Simulation summary

We ran optB88-vdW on Pt<sub>2</sub>RhRu<sub>5</sub> (#156) (+0.75% [11-20] uniaxial strain) and found that its density of states within about 0.2 eV of the Fermi level is 1.049 states/eV per atom.

When BiPbAu (#156) is calculated with WC, the density of states within about 0.2 eV of the Fermi level is 0.441 states/eV per atom and the mean Fermi velocity is 8.670 10⁵ m/s.

We ran r2SCAN on PtTiGe (#129) ((001) plane strained biaxially by +2.25%, remaining dimensions unchanged) and found that its density of states within about 0.2 eV of the Fermi level is 0.308 states/eV per atom, its energy relative to the unstrained cell is 16.72 meV/atom and its mean in-plane stress, positive in tension is 6.387 GPa.

When Ni<sub>2</sub>B (#140) (+1% [001] uniaxial strain, lateral dimensions fixed) is calculated with HSE06, the density of states within about 0.2 eV of the Fermi level is 0.363 states/eV per atom.

When Nb5Cr4 (I4/mmm) (on the lattice of V5Cr4) is calculated with r2SCAN, the density of states within about 0.2 eV of the Fermi level is 0.555 states/eV per atom.

When L12 SnNi<sub>3</sub> (+1% (001) biaxial strain) is calculated with PBEsol+SOC (remark: doubtful: the average over energy may be far from the value at the Fermi level itself, and can even change the other way), the density of states within about 0.2 eV of the Fermi level is 0.700 states/eV per atom.

When BaTiP2 (R-3m) is calculated with r2SCAN+SOC, the density of states within about 0.2 eV of the Fermi level is 0.219 states/eV per atom and the mean Fermi velocity is 4.890 10⁵ m/s.

When WP2 (Cmc21) is calculated with AM05, the density of states within about 0.2 eV of the Fermi level is 0.181 states/eV per atom.

We ran LDA on Pd3Mg (I4/mmm) (remark: doubtful: the average over energy may be far from the value at the Fermi level itself, and can even change the other way) and found that its density of states within about 0.2 eV of the Fermi level is 0.722 states/eV per atom.

When Al<sub>2</sub>PtHf<sub>6</sub> (#189) (+0.8% [1-100] uniaxial strain) is calculated with LDA, the density of states within about 0.2 eV of the Fermi level is 0.908 states/eV per atom.

When PtS<sub>2</sub>F<sub>2</sub> (#12) is calculated with HSE06, the density of states within about 0.2 eV of the Fermi level is 0.269 states/eV per atom.

We ran optB88-vdW on Y2Cu2In (P4/mbm) (+2.4% uniaxial strain along [110]) and found that its density of states within about 0.2 eV of the Fermi level is 0.786 states/eV per atom.

When V<sub>2</sub>ZrN (#65) is calculated with MGGAC, the density of states within about 0.2 eV of the Fermi level is 0.918 states/eV per atom and the mean Fermi velocity is 2.158 10⁵ m/s.

When IrRu<sub>2</sub>O<sub>6</sub> (#164) is calculated with HSEsol+SOC, the density of states within about 0.2 eV of the Fermi level is 0.243 states/eV per atom.

When Ca5Pt4 (C2/m) (+1.5% biaxial strain in the (001) plane) is calculated with LDA (remark: doubtful: the k-mesh, or the interpolation on it, may be too coarse), the density of states within about 0.2 eV of the Fermi level is 0.282 states/eV per atom.

When GaAg<sub>3</sub>Sr<sub>4</sub> (#25) (lattice parameters set to Sr<sub>4</sub>Zn<sub>3</sub>Ga values) is calculated with LDA, the density of states within about 0.2 eV of the Fermi level is 0.684 states/eV per atom.